Computed values

PET-OMAD-S (machine-learned potential) gives HfCuSiAs (P4/nmm, tetragonal) (+0.75% [001]/[100] shear strain) an energy relative to the unstrained cell of 0.166 meV/atom and a shear stress of 0.483 GPa.
CHGNet 0.3.0 (machine-learned potential) predicts that ordered Ga0.25Al0.75As (R3m, rhombohedral) (-3% (0001) biaxial strain) has an energy relative to the unstrained cell of 6.105 meV/atom and a mean in-plane stress, positive in tension of -1.286 GPa.
GAM gives Chevrel-phase Mo3S4 (+4.5% [11-20]/[0001] shear strain) an energy relative to the unstrained cell of 3.465 meV/atom and a shear stress of 1.375 GPa.
GGA-PBEsol gives BaPdGa6 (P4/mmm, tetragonal) (-1% (001) biaxial strain) an energy relative to the unstrained cell of 1.407 meV/atom and a mean in-plane stress, positive in tension of -1.164 GPa.
PET-OMat-S (machine-learned potential) predicts that Ba6Ni5O15 (R32, rhombohedral) (+1% (10-10) biaxial strain) has an energy relative to the unstrained cell of 1.643 meV/atom and a mean in-plane stress, positive in tension of 1.834 GPa.
PET-OMat-S (machine-learned potential) gives MnPt2Co3 (C2/m) (+1.5% uniaxial strain along [010]) an energy relative to the unstrained cell of 1.692 meV/atom and a uniaxial stress, positive in tension of 3.025 GPa.
r2SCAN+D3(BJ) gives Sb2Se2Te (R-3m, rhombohedral) (-1% uniaxial strain parallel to [11-20]) an energy relative to the unstrained cell of 0.578 meV/atom and a uniaxial stress, positive in tension of -0.649 GPa.
MACE-MPA-0 (machine-learned potential) gives WNb2Ge2Si4 (C2/m, monoclinic) (under uniaxial strain of +3% in the [001] direction, other dimensions fixed) an energy relative to the unstrained cell of 17.24 meV/atom and a uniaxial stress, positive in tension of 12.18 GPa.
r2SCAN meta-GGA predicts that CuAl2S3I (Cm, monoclinic) (under uniaxial strain of +4.5% in the [100] direction, other dimensions fixed) has an energy relative to the unstrained cell of 12.47 meV/atom and a uniaxial stress, positive in tension of 3.826 GPa.
GGA-PBEsol gives copper germanium selenide (Cu2GeSe3) (Cmc21, orthorhombic) (-1% (010) biaxial strain) an energy relative to the unstrained cell of 1.731 meV/atom and a mean in-plane stress, positive in tension of -1.252 GPa.
CHGNet 0.3.0 (machine-learned potential) gives H4MnO2Cl2 (C2/m, monoclinic) (under uniaxial strain of +3% in the [001] direction, other dimensions fixed) (remark: not the ground state; doubtful: it relaxed to a cell whose proportions differ from the given one's by over 8%) an energy relative to the unstrained cell of 0.847 meV/atom and a uniaxial stress, positive in tension of 0.608 GPa.
PET-OMat-S (machine-learned potential) predicts that GeSi7C2 (Imm2) (+1.5% shear strain between [010] and [001]) has an energy relative to the unstrained cell of 1.044 meV/atom and a shear stress of 1.423 GPa.